DFT results

We ran PBEsol on r2SCAN+rVV10 geometries on a short-circuited capacitor of tetragonal P4mm PbZr₀.₅Ti₀.₅O₃(001) with Co-terminated CoAl(001) electrodes (16 cation planes thick, ending in (Zr,Ti)O2 below and PbO above, ordered alloy, CsCl-type CoAl strained to fit the film, abrupt single-domain model) (remark: not checked against measurements; sensitive to spin; a band edge is near the Fermi level in r2SCAN+rVV10, so carriers may spill into the film) and found that its average electron barrier of the two contacts, poled up minus poled down is 0.06 eV.
When the Ru/o-Hf₀.₅Zr₀.₅O₂/Ru stack in short circuit ((111)-oriented Pca2_1 film, (0001)-oriented metal) (6 cation planes thick, ordered alloy, hcp Ru strained to fit the film, abrupt single-domain model, polarization counted from cubic fluorite, with Nb in place of the metal of the electrode's first plane at its top interface) is calculated with TASK on r2SCAN+rVV10 geometries (remark: not checked against measurements), the average electron barrier of the two contacts, poled up minus poled down is 0.00 eV.
We ran LDA on r2SCAN+rVV10 geometries on (0001)-oriented wurtzite AlN between short-circuited titanium-terminated TiN(111) electrodes (8 cation planes thick, rock-salt TiN strained to fit the film, abrupt single-domain model, with 1/3 N removed for each outermost cation at its top interface) (remark: not checked against measurements; sensitive to spin) and found that its average electron barrier of the two contacts, poled up minus poled down is 0.20 eV.
We ran TASK on r2SCAN+rVV10 geometries on a ferroelectric o-phase (Pca21) Hf₀.₅Zr₀.₅O₂ (001) layer between two grounded O-terminated RuO₂ (100) contacts (8 cation planes thick, ordered alloy, rutile RuO2 strained to fit the film, abrupt single-domain model, polarization counted from cubic fluorite, with 1/2 N added for each outermost cation at its top interface) (remark: not checked against measurements; sensitive to spin) and found that its average electron barrier of the two contacts, poled up minus poled down is 0.88 eV.
When (0001)-oriented wurtzite Al₀.₆₇Sc₀.₃₃N between short-circuited titanium-terminated TiN(111) electrodes (8 cation planes thick, ordered alloy with zigzag chains of the rarer cation, rock-salt TiN strained to fit the film, abrupt single-domain model, with 1/3 N removed and 1/3 O added for each outermost cation at its top interface) is calculated with RPBE on r2SCAN+rVV10 geometries (remark: not checked against measurements; the electrode is strained by up to 5.6%), the average electron barrier of the two contacts, poled up minus poled down is -0.35 eV and the up-polarity energy with respect to down polarity is -0.60 J/m^2.
When a ferroelectric o-phase (Pca21) ZrO₂ (001) layer between two grounded Ti-terminated TiN (111) contacts (8 cation planes thick, rock-salt TiN strained to fit the film, abrupt single-domain model, polarization counted from cubic fluorite, with 1 O removed for each outermost cation at its top interface) is calculated with TASK on r2SCAN+rVV10 geometries (remark: not checked against measurements; a band edge is near the Fermi level in r2SCAN+rVV10, so carriers may spill into the film; electrons in the film probably pin an interface's barrier), the average electron barrier of the two contacts, poled up minus poled down is -0.32 eV.
We ran PBEsol on r2SCAN+rVV10 geometries on a wurtzite Al₀.₆₇Sc₀.₃₃N(0001) film sandwiched between two Pt(111) electrodes under short-circuit boundary conditions (8 cation planes thick, ordered alloy with zigzag chains of the rarer cation, fcc Pt strained to fit the film, abrupt single-domain model, with W in place of the metal of the electrode's first plane at its top interface) (remark: not checked against measurements; an electrode reconstructed) and found that its average electron barrier of the two contacts, poled up minus poled down is 0.15 eV and its up-polarity energy with respect to down polarity is 2.20 J/m^2.
We ran r2SCAN+rVV10 on a shorted capacitor of polar (Pca21) HfO2 (111) between Ru(0001) electrodes (6 cation planes thick, hcp Ru strained to fit the film, abrupt single-domain model, polarization counted from cubic fluorite, with 1/2 O added for each outermost cation at its top interface) (remark: not checked against measurements) and found that its average electron barrier of the two contacts, poled up minus poled down is 0.00 eV, its up-polarity energy with respect to down polarity is -0.53 J/m^2 and its bias VTE on the top electrode for degenerate ±P states (linear approximation) is 0.78 V.